Simulation summary

PBEsol run on Na2Mg2SbAs (Pmma), Se substituting for Sb, 1 in 4 finished: substitution energy = -0.47 eV
PBE+D3(BJ) run on InSSbTe2 (R3m), Bi dopant on a Te site (Bi_Te) (6-fold site), 1 in 14 finished: substitution energy = 0.94 eV
r2SCAN+rVV10 run on ordered Hf0.75Zr0.25Se2 (P2/m), As dopant on a Se site (As_Se) (site 2 of 4), 1 in 16 (remark: doubtful: it includes the strain energy of another functional's geometry) finished: substitution energy = 2.28 eV
PBE run on AsBa2Br2K (Amm2), Sr dopant on a Ba site (Sr_Ba), 1 in 8 finished: substitution energy = 0.17 eV